[r²SCAN+rVV10] charge-compensated La-doped tetragonal Hf0.5Zr0.5O2 (P42/nmc) with La on 12.5% of cation sites and vacancies on 3.12% of O sites, +2% biaxial strain relative to the polar phase's (111) plane, lowest-energy orientation for this phase, one Hf14Zr14La4O62 SQS cell (remark: the tetragonal cell is distorted, and is tetragonal only on average): mean Born effective charge of La = 4.20 e, mean Born effective charge of Hf = 5.23 e, mean Born effective charge of Zr = 5.30 e, mean Born effective charge of O = -2.65 e
[r²SCAN+rVV10] tetragonal (P42/nmc) ZrO2 with La on 6.25% of the cation sites and compensating vacancies on 1.56% of the O sites, clamped to the polar phase's (001) plane at -1% biaxial strain, in its own lowest orientation, one quasi-random Zr30La2O63 cell: mean Born effective charge of La = 4.29 e, mean Born effective charge of Zr = 5.42 e, mean Born effective charge of O = -2.72 e